Calculated properties

TASK gives substitutional Ga on an Hf site near the amorphous HfO<sub>2</sub>/amorphous InGa<sub>3</sub>Zn<sub>2</sub>O<sub>8</sub> interface (6.1 Å from interface 1 in a-HfO<sub>2</sub>, coordinated by 7 O) (remark: one site in one model; the glass itself may hold the carrier; includes a wider rearrangement of the stack; involves a charge at which the stack's own anions bond to each other; the same calculation in HSE06 missed its lab check) an E<sub>t</sub> − E<sub>v</sub> (+2/+1), a-InGa<sub>3</sub>Zn<sub>2</sub>O<sub>8</sub> of 0.61 eV and an E<sub>t</sub> − E<sub>v</sub> (+1/-1), a-InGa<sub>3</sub>Zn<sub>2</sub>O<sub>8</sub> of 0.76 eV.